[PBEsol+SOC] Rb2PdCuF6 in Fm-3m, on the lattice of Rb2PdAgF6: magnetic moment per atom = 0.00 Bohr magnetons per atom